First-principles data

Ge2SiN4 (Cc, no. 9), -1% uniaxial strain along [010] by DFT (PBEsol) -> V/N 10.7 Å³ per atom
WS3 (P4/ncc, no. 130) by DFT (r2SCAN) -> V/N 25.2 Å³ per atom
Nb2AsP (Cm, no. 8) by DFT (PBE) -> N(E) within ~0.4 eV of E_F 0.288 states/eV per atom
CuRuRhNiAl4 (Pmm2), +2.25% shear strain between [100] and [010] by DFT (PBEsol) -> N(E) within ~0.2 eV of E_F 0.457 states/eV per atom, elastic strain energy 2.543 meV per atom, shear stress 2.824 GPa
In8Te3Se3S2 (P3m1, no. 156), +2.4% shear strain between [11-20] and [0001] by PBE+D3(BJ) (remark: doubtful: the gap is so narrow that the bands may be crossed or inverted) -> computed lowest direct bandgap 0.154 eV
CdZnSSe (P3m1) by Stillinger-Weber (force field) -> V/N 23.6 Å³ per atom
ZrGeO4 (P-4m2, no. 115) by WC -> computed lowest direct bandgap 1.075 eV
Sr2Cu3O5 (Immm, no. 71), -3% biaxial strain in the (100) plane by DFT (PBEsol) -> N(E) within ~0.2 eV of E_F 0.373 states/eV per atom, elastic strain energy 22.96 meV per atom, mean in-plane stress (negative in compression) -10.25 GPa
As2Te2Se (R3m, no. 160) by PBE+D3(BJ) -> Hill shear modulus 31.00 GPa, E_VRH 77.42 GPa, C11 104.5 GPa, C12 30.71 GPa, C13 35.80 GPa
CdSiAsCl (P3m1, no. 156), at 6 GPa by vdW-DF-C09 -> V/N 22.4 Å³ per atom
Li2PtGa (F-43m, no. 216) by optB88-vdW -> N(E) within ~0.2 eV of E_F 0.347 states/eV per atom, Fermi-surface average of v_F 8.453 10⁵ m/s
YSc4InN6 (Cm, no. 8), -3% uniaxial strain along [010] by DFT (r2SCAN) -> lattice constant a 10.37 angstrom, cell length b 4.475 angstrom, c lattice constant 6.579 angstrom, ρ 5.366 g/cm3, average distance from each atom to its closest neighbor 2.226 angstrom, shortest N–X distance (X in the first shell) 2.200 angstrom